We ran PBEsol on Sc3Fe2Co6Ni in R-3m and found that its lattice constant a is 4.751 Å, its length of lattice vector c is 23.47 Å, its crystal density is 7.154 g/cc and its mean nearest-neighbour (NN) spacing is 2.451 Å. We ran r2SCAN on cubic SrTaO3 ((110) plane strained biaxially by +4.5%) and found that its average volume per atom is 13.7 Å³/atom. When niobium chromium aluminum boride (Nb3CrAl2B2) in P3m1, #156 is calculated with r2SCAN, the average volume per atom is 14.3 Å³/atom. We ran HSE12 on lanthanum platinum lead silicide (LaPtPb2Si) in I4mm, #107 (under uniaxial strain of -1.2% in the [110] direction) and found that its DOS near EF (about ±0.2 eV) is 0.236 states/eV per atom. We ran PBEsol on ReSTe in F-43m (+3% uniaxial strain along [110], other dimensions held) and found that its strain energy per atom is 7.615 meV/atom and its applied uniaxial stress (σ > 0 for tension) is 3.713 GPa. We ran v2-sregTM on niobium tin platinum telluride (NbSnPtTe6) in R3, #146 ((0001) plane strained biaxially by -1%) and found that its DOS near EF (about ±0.2 eV) is 0.509 states/eV per atom. We ran r2SCAN+D3(BJ) on VSCl in C2/m, #12 (under uniaxial strain of -1.6% in the [010] direction) and found that its average volume per atom is 18.0 Å³/atom. When magnesium beryllium cadmium sulfide (MgBeCd4S6) in Cm, #8 is calculated with PBEsol, the electron effective mass is 0.19 m0. When the La-Pb compound La3Pb7 in Cmmm, #65 is calculated with r2SCAN, the incompressibility is 50 GPa. We ran r2SCAN+D3(BJ) on NbMoS2Se2 in R3m, #160 and found that its calculated band-gap energy is 0.00 eV. When Ca2CuF8 in C2/m (+1% biaxial strain in the (010) plane) is calculated with PBEsol (remark: doubtful: so small a gap may close between the k-points), the calculated band-gap energy is 0.02 eV. When Ga6Al2Se5S3 in P3m1, #156 (at a pressure of 1 GPa) is calculated with HSE06+D3, the calculated minimum direct band gap is 2.392 eV.